As measured, GaSb (F-43m) has a bulk modulus of 57.92 GPa. Calculations on GaSb with GGA-PBE yield a bulk modulus of 45 GPa.
Calculations on TiSnS$_4$ (P-3m1, trigonal) with optB88-vdW yield a calculated smallest direct gap of 0.464 eV.